First-principles data

crystal	space group	case	functional	electronic DOS in a window of about ±0.4 eV centered on the Fermi energy [states/eV per atom]
Ru8PbB9	R3m	close pair	PBEsol	0.318
Ba6AgN	R-3	neutral C interstitial, 32-atom cell	HSE06	0.887